DFT results

## BaMg₂Sn₂ intermetallic (#129), hole transport
HSE06 with spin–orbit coupling results
thermopower at 600 K for a doping level of 1e+18 cm⁻³: 3 uV/K
thermopower at 600 K for a doping level of 1e+19 cm⁻³: 3 uV/K

## orthorhombic LaAsTe(100)/orthorhombic Bi₂GeO₅(110)
r2SCAN+rVV10 with HSE06 band edges results
remark: this method missed its lab check
barrier height for electrons going from Bi₂GeO₅ to LaAsTe: -0.08 eV

## Ag₃InAl₂Se₆ (silver indium aluminum selenide) (#82)
HSE06 with spin–orbit coupling results
ratio of electrical conductivity to relaxation time at 900 K without doping: 0.00011 ×10¹⁸ per Ω m s

## WCrCoIr intermetallic (#47)
r2SCAN with spin–orbit coupling results
MAE density: 9.24 MJ/m³
magnetocrystalline anisotropy (MCA): 1.5 meV per magnetic atom
anisotropy field B_a: 110 T
magnetic hardness parameter κ: 16.70
upper limit of the energy product: 8 kJ/m³

## Na2AuSb (Cmcm), 197Au Mössbauer spectrum
r2SCAN+rVV10 results
Au quadrupole splitting: -4.52 mm/s
zz component of the Au electric-field-gradient tensor in its principal axis system: -40.5 ×10²¹ V/m²
electric field gradient asymmetry η at the gold nucleus: 0.57

## Cu₃Au₃Zn intermetallic (#176)
DFT-r2SCAN results
magnitude of C_Q(Au): 59.8 MHz
maximum gold nuclear quadrupole resonance (NQR) frequency: 30.7 MHz

## a-Si₀.₆Ge₀.₄O₂/1L MoS₂ stack
r2SCAN with hybrid band edges results
remark: a learned potential made the glass; this method failed its lab check
CBO (Si₀.₆Ge₀.₄O₂ relative to MoS₂): 1.994 eV
VBO (barrier for holes): 4.46 eV

## Ti₂RhAuAl₂ intermetallic (#187)
DFT-r2SCAN results
zz component of the Au electric-field-gradient tensor in its principal axis system: 24.9 ×10²¹ V/m²
electric field gradient asymmetry η at the gold nucleus: 0.05
magnitude of C_Q(Au): 330 MHz
maximum gold nuclear quadrupole resonance (NQR) frequency: 165 MHz

## Li₂CaMoCl₈ (lithium calcium molybdenum chloride) (#2)
r2SCAN+U+rVV10 shifted to the HSE06 gap results
energy at which direct absorption first reaches 10 per micrometre: 3.82 eV

## Mn₃Pt₄Au intermetallic (#47)
DFT-r2SCAN results
zz component of the Au electric-field-gradient tensor in its principal axis system: 8.12 ×10²¹ V/m²
electric field gradient asymmetry η at the gold nucleus: 0.55
magnitude of C_Q(Au): 107 MHz
maximum gold nuclear quadrupole resonance (NQR) frequency: 56.3 MHz

## Sr₂CaMg intermetallic (#44)
DFT-r2SCAN results
density of states at the Fermi energy: 1.11 per eV per atom
γ_band: 10.48 mJ/(mol K²)

## TaVO₅ (tantalum vanadium oxide) (#14), W substitutional on Ta, site 4e at 0.06 0.25 0.36, in the growth that favours it most
r2SCAN with HSE06 band edges results
remark: further charges may be stable
formation energy in the +1 charge state with the Fermi level at the valence band maximum: -2.76 eV

## Sc2TiAuN (P4/mmm), 197Au Mössbauer spectrum
DFT-r2SCAN results
Au quadrupole splitting: 0.59 mm/s
zz component of the Au electric-field-gradient tensor in its principal axis system: 5.54 ×10²¹ V/m²
electric field gradient asymmetry η at the gold nucleus: 0.00

## Rb2KInF6 (I4/m), holes
HSE06 with spin–orbit coupling results
remark: The holes are so heavy that they may hop rather than move in bands, which the calculation assumes
thermopower at 600 K for a doping level of 1e+18 cm⁻³: 861 uV/K
thermopower at 600 K for a doping level of 1e+19 cm⁻³: 663 uV/K
thermopower at 600 K for a doping level of 1e+20 cm⁻³: 464 uV/K
thermopower at 600 K for a doping level of 1e+21 cm⁻³: 264 uV/K

## Ni₂AuAl₂ intermetallic (#127)
DFT-r2SCAN results
magnitude of C_Q(Au): 113 MHz
maximum gold nuclear quadrupole resonance (NQR) frequency: 56.6 MHz

## Bi₆HfO₈(PO₄)₂ (#5), Nb substitutional on Hf, in the growth that favours it most
r2SCAN with HSE06 band edges results
remark: further charges may be stable
formation energy for E_F in the middle of the band gap: -0.47 eV